{"compound": "Ag16Cu8SbO4(PO4)7", "space_group": "P1", "method": "r²SCAN", "shear modulus [GPa]": 20, "elastic modulus (E) [GPa]": 54}
{"compound": "TiRhSi", "space_group": "Pnma", "system": "(210) surface", "method": "r²SCAN", "surface formation energy [J/m2]": 2.14}
{"compound": "SrPd2Bi2 (102) surface", "space_group": "P4/nmm", "method": "r²SCAN", "surface formation energy [J/m2]": 0.69}
{"compound": "bismuth pyrotitanate", "space_group": "I-42d", "method": "GGA-PBEsol", "E_f [eV/atom]": -2.29}
{"compound": "CsScO2", "space_group": "I-42d", "method": "r²SCAN", "volume per atom [A^3/atom]": 20.7}
{"compound": "alpha-LiAlO2", "space_group": "R-3m", "system": "O vacancy", "method": "the study of a defect in HSE06 (on r2SCAN's structures)", "EC − ED (HSE06) [eV]": 4.35, "EA − E_VBM of the defect (HSE06) [eV]": 8.07, "HSE06 energy separation between the deepest defect level and the nearest band edge [eV]": 4.07}
{"compound": "MgGeV2O8 (100) surface", "space_group": "C2/m", "method": "r²SCAN", "surface formation energy [J/m2]": 0.49}
{"compound": "ordered Cs2Li2CuGaSe2.5S1.5", "space_group": "C2", "method": "DD-RSH-CAM with spin-orbit coupling", "calculated DD-RSH-CAM direct–fundamental gap difference Eg,dir − Eg [eV]": 0.00}